Computed values

compound	system	method	remark	FS segregation energy with the solute staying at the site exposed by cleavage, substitutional site in bulk W as zero (negative = bound) [eV]
Si at a Σ = 19 (116)[1-10] symmetric tilt GB in body-centred cubic W	area per solute atom of 0.62 nm²	r2SCAN	not checked against measurements	-2.67